Simulation summary

According to WC, Sc2HfO5 (space group Cmc21) (-3.6% uniaxial strain along [100]) has a calculated electronic band gap of 4.75 eV.